SevenNet-0 (machine-learned potential) run on trigonal HgMg2S2Se (P3m1), Sb dopant on a Se site, sublattice concentration 1/4 finished: substitution energy = 1.1 eV
DFT (LDA) run on Ga7AlN8 (Cm), Si substituting for N (site 2 of 6), 1 in 24 (remark: doubtful: it includes the strain energy of another functional's geometry) finished: substitution energy = 6.2 eV
PET-OMat-S (machine-learned potential) run on In2Al4PAs5 (P3m1), Be substituting for Al (next to 2 Al, 3 As and 3 P), 1 in 12 finished: substitution energy = 1.0 eV
DFT-PBEsol run on monoclinic AgCu7O4 (P2/m), Cl dopant on an O site (4-fold site), sublattice concentration 1/8 finished: substitution energy = 1.9 eV
DFT-PBEsol run on TaCo2 (Fd-3m), Fe substituting for Co, 1 in 16 finished: substitution energy = 0.0 eV
DFT-PBEsol run on WMoSeTe3 (P3m1), P substituting for Se, 1 in 4 (remark: doubtful: it includes the strain energy of another functional's geometry) finished: substitution energy = 1.0 eV
DFT-PBE run on tetragonal GeMoSi3W (P4mm), Ga dopant on a Ge site, sublattice concentration 1/4 finished: substitution energy = -0.1 eV
PBE+D3 run on alpha-lithium nitride, C dopant on a N site, 1-in-8 doping, with +1% equibiaxial strain parallel to (0001) (remark: doubtful: it includes the strain energy of another functional's geometry) finished: substitution energy = 3.9 eV
DFT-PBE run on orthorhombic magnesium germanium nitride, In dopant on a Mg site, sublattice concentration 1/8 (remark: doubtful: it includes the strain energy of another functional's geometry) finished: substitution energy = 3.5 eV
DFT-r2SCAN run on monoclinic Al4As6B3N (Cm), In dopant on a B site (site 1 of 3), sublattice concentration 1/9 (remark: doubtful: it includes the strain energy of another functional's geometry) finished: substitution energy = -0.9 eV
PET-MAD-S 1.6 (machine-learned potential) run on cubic Ag3AuMg4 (Im-3m), Sn dopant on a Mg site, sublattice concentration 1/16 finished: substitution energy = 0.7 eV
PBE+D3(BJ) run on trigonal Ga3InSSe3 (P3m1), I dopant on a Se site (site 1 of 3), sublattice concentration 1/12 (remark: doubtful) finished: substitution energy = 1.1 eV
r2SCAN+D3(BJ) run on TaSnS3Se (Pm), Sb substituting for Sn, 1 in 4 finished: substitution energy = 0.4 eV
r2SCAN+D3(BJ) run on orthorhombic ordered Ta0.5Nb0.5P (Imm2), Si dopant on a P site (next to 4 Nb and 2 Ta), sublattice concentration 1/18 finished: substitution energy = 1.7 eV
DFT-PBEsol run on monoclinic ordered InP0.2As0.8 (Cm), Ga dopant on an In site (site 2 of 5), sublattice concentration 1/15 (remark: doubtful) finished: substitution energy = -0.2 eV
SevenNet-0 (machine-learned potential) run on cubic zirconium nitride, O dopant on a N site, sublattice concentration 1/16 finished: substitution energy = -1.4 eV
DFT (LDA) run on trigonal AsGa6N5 (P31m), Pb dopant on a Ga site (site 2 of 3), sublattice concentration 1/18 (remark: doubtful: it includes the strain energy of another functional's geometry) finished: substitution energy = 3.1 eV
DFT-PBEsol run on rutile germanium dioxide (P42/mnm), Ga dopant on a Ge site, sublattice concentration 1/8 finished: substitution energy = 1.3 eV
DFT-r2SCAN run on antifluorite sodium oxide, Mg dopant on a Na site, sublattice concentration 1/32 finished: substitution energy = -0.3 eV
DFT-PBE run on orthorhombic GeNiPdSi (Pmn21), Al dopant on a Ge site, sublattice concentration 1/8 (remark: doubtful: it includes the strain energy of another functional's geometry) finished: substitution energy = -0.7 eV
DFT-PBE run on CuAu-ordered GaAlN2 (P-4m2), S substituting for N, 1 in 16 (remark: doubtful) finished: substitution energy = 2.6 eV
MACE-MPA-0 (machine-learned potential) run on rhombohedral Al7Te10 (R32), Si dopant on an Al site (site 3 of 3), sublattice concentration 1/14 finished: substitution energy = 0.7 eV
DFT-PBE run on rhombohedral GeO6SnZn2 (R3), N dopant on an O site (4-fold site), sublattice concentration 1/24 finished: substitution energy = 4.4 eV
MACE-MPA-0 (machine-learned potential) run on rhombohedral AsGaInN (R3m), C dopant on a N site, sublattice concentration 1/7 finished: substitution energy = 1.6 eV
PET-OMAD-S (machine-learned potential) run on In2AlAs3 (Cm), Hg substituting for Al, 1 in 5 finished: substitution energy = 1.4 eV
DFT-PBEsol run on monoclinic dicesium trisulfide (Cc), Se dopant on a S site (4-fold site), sublattice concentration 1/18 finished: substitution energy = 0.1 eV
DFT-PBE run on SnGe2Si3N8 (Pm), Al substituting for Ge (site 1 of 2), 1 in 4 (remark: doubtful: it includes the strain energy of another functional's geometry) finished: substitution energy = -1.6 eV
revPBE run on rhombohedral AlGaIn2O6 (R3), Sn dopant on a Ga site, sublattice concentration 1/4 (remark: doubtful: it includes the strain energy of another functional's geometry) finished: substitution energy = 1.4 eV
PET-OMat-S (machine-learned potential) run on trigonal ordered MoSe0.25Te1.75 (P3m1), As dopant on a Te site (site 3 of 7), sublattice concentration 1/21 (remark: doubtful: it includes the strain energy of another functional's geometry) finished: substitution energy = 0.6 eV
DFT (LDA) run on trigonal ordered BiTe0.5Se0.5 (P3m1), Cl dopant on a Te site (site 3 of 3), sublattice concentration 1/9 (remark: doubtful: it includes the strain energy of another functional's geometry) finished: substitution energy = -0.5 eV
DFT-PBEsol run on rhombohedral N5Sc4Y (R-3m), O dopant on a N site (site 2 of 3), sublattice concentration 1/15 (remark: doubtful: it includes the strain energy of another functional's geometry) finished: substitution energy = -3.0 eV
DFT-PBEsol run on MgZnO2 (P4/mmm), Cu substituting for Zn, under -1.5% of biaxial strain in the (001) plane, 1 in 8 finished: substitution energy = 2.0 eV